Cu₂SrO₂ [I4₁/amd, tetragonal], (110) biaxial strain, ε = +2% by DFT-PBE → strain energy 4.555 meV/atom, average in-plane stress (σ_xx + σ_yy)/2 (tensile > 0) 2.456 GPa
TaNbN2 [Imm2], -2% biaxial strain in the (100) plane by PET-OMAD-S (machine-learned potential) → strain energy 18.41 meV/atom, average in-plane stress (σ_xx + σ_yy)/2 (tensile > 0) -14.70 GPa
ZnCu₂GeTe₄ [I4̄, tetragonal], (001) biaxial strain, ε = -0.8% by MACE-MPA-0 (machine-learned potential) → strain energy 0.555 meV/atom, average in-plane stress (σ_xx + σ_yy)/2 (tensile > 0) -0.393 GPa
27R-SiC [R3m], +0.8% uniaxial strain along [11-20] by PET-MAD-S 1.6 (machine-learned potential) → strain energy 0.866 meV/atom, uniaxial stress (tension positive) 3.345 GPa
Co6Pd [C2/m], +2.4% biaxial strain in the (001) plane, other dimensions held by PET-OMat-S (machine-learned potential) → strain energy 16.48 meV/atom, average in-plane stress (σ_xx + σ_yy)/2 (tensile > 0) 9.093 GPa
TaK₂Cl₆ [Fm3̄m, cubic], uniaxial [110] strain of +3%, laterally clamped by PET-MAD-S 1.6 (machine-learned potential) → strain energy 1.971 meV/atom, uniaxial stress (tension positive) 0.719 GPa
ZrHfO₄ [P4̄m2, tetragonal], shear strain of +3.6% between the [001] and [110] directions by DFT-PBEsol → strain energy 1.346 meV/atom, shear stress σ_s 1.108 GPa
Mo₂W₂S₅Se₃ [P3m1, trigonal], +3.6% biaxial strain parallel to (0001), zero out-of-plane strain by PET-MAD-S 1.6+D3(BJ) (machine-learned potential) → strain energy 38.36 meV/atom, average in-plane stress (σ_xx + σ_yy)/2 (tensile > 0) 8.319 GPa
SnGeTi₂O₈ [Pmmm, orthorhombic], uniaxial [001] strain of +1.6%, laterally clamped by PBE+U (remark: doubtful: it includes the strain energy of another functional's geometry) → strain energy -7.477 meV/atom
Pt₂Sn₂S₇Se [Cm, monoclinic], uniaxial strain ε = -3% along [100] by SevenNet-l3i5+D3(BJ) (machine-learned potential) → strain energy 1.748 meV/atom, uniaxial stress (tension positive) -0.929 GPa
Al₂GaInO₆ [R3, rhombohedral], uniaxial strain ε = -1% along [0001] by DFT (r2SCAN) → strain energy 0.953 meV/atom, uniaxial stress (tension positive) -3.116 GPa
RuTiSr₂O₆ [P4/mmm, tetragonal], uniaxial strain ε = +3% along [100] by SevenNet-l3i5 (machine-learned potential) → strain energy 6.591 meV/atom, uniaxial stress (tension positive) 5.685 GPa
tetragonal PbTiO3 [P4mm], +2.4% biaxial strain in the (100) plane, other dimensions held by DFT-PBE → strain energy 6.341 meV/atom, average in-plane stress (σ_xx + σ_yy)/2 (tensile > 0) 3.173 GPa
ZnS [P3m1, trigonal], uniaxial [0001] strain of -3.6%, laterally clamped by SevenNet-0 (machine-learned potential) → strain energy 10.52 meV/atom, uniaxial stress (tension positive) -4.653 GPa
Cu₂TiZr [Cm, monoclinic], uniaxial strain ε = +0.5% along [001] by MACE-MPA-0 (machine-learned potential) → strain energy 0.048 meV/atom, uniaxial stress (tension positive) 0.214 GPa
ZrSi₂O₆ [C222, orthorhombic], (001) biaxial strain, ε = +3.6% by rigid-ion Morse (force field) → strain energy 11.65 meV/atom, average in-plane stress (σ_xx + σ_yy)/2 (tensile > 0) 2.934 GPa
ZrTiSe4 [P2/m], +1.5% biaxial strain in the (100) plane, other dimensions held by r2SCAN+D3(BJ) → strain energy 4.327 meV/atom, average in-plane stress (σ_xx + σ_yy)/2 (tensile > 0) 2.078 GPa
Al4PAs3 [Pmm2], +1% biaxial strain in the (001) plane by GFN1-xTB (tight binding) → strain energy 1.106 meV/atom, average in-plane stress (σ_xx + σ_yy)/2 (tensile > 0) 0.808 GPa
MoW₃GeSi₇ [Amm2, orthorhombic], +3% biaxial strain parallel to (010), zero out-of-plane strain by PET-OMat-S (machine-learned potential) → strain energy 35.24 meV/atom, average in-plane stress (σ_xx + σ_yy)/2 (tensile > 0) 12.71 GPa
AlSc₂N₃ [C2/m, monoclinic], uniaxial strain ε = -1.5% along [100] by PET-MAD-S 1.6+D3(BJ) (machine-learned potential) → strain energy 3.433 meV/atom, uniaxial stress (tension positive) -7.098 GPa
SnMgO₂ [P2₁/m, monoclinic], shear strain of +1.2% between the [001] and [010] directions by PBE+D3(BJ) → strain energy 0.409 meV/atom, shear stress σ_s 0.692 GPa
vacancy-ordered double perovskite Cs2SnCl6 [Fm-3m], -1% biaxial strain in the (001) plane by DFT-PBE → strain energy 0.479 meV/atom, average in-plane stress (σ_xx + σ_yy)/2 (tensile > 0) -0.148 GPa
AlCl3, sheet, -1% biaxial strain in its plane by DFT (r2SCAN) → strain energy 1.846 meV/atom, average in-plane stress σ_2D (+ tensile, − compressive) -0.625 N/m
InSc₂N₃ [I4/mmm, tetragonal], uniaxial strain ε = -0.75% along [110] by DFT-PBEsol → strain energy 0.730 meV/atom, uniaxial stress (tension positive) -2.415 GPa